a-Si3N4 with 4.3 NH2/nm² and 4.3 NH/nm², WCl5 adsorbed on a full inhibitor layer of acetic acid (bound by AcOH + NH2* → C2H3O2* + NH3; 4.3 per nm²), lateral cell area: 1.16 nm²; transition-state theory on optB88-vdW//r2SCAN+rVV10 (remark: not checked against measurements; one patch of a glass that a learned potential made; the slab has a lower form; with estimated vibrations); Arrhenius activation energy of molecular desorption (400 °C) 0.98 eV; log10 of the rate constant of molecular desorption in s⁻¹ (250 °C) 8.1; log10 of the rate constant of molecular desorption in s⁻¹ (400 °C) 10.2; log10 of the rate constant of molecular desorption in s⁻¹ (550 °C) 11.5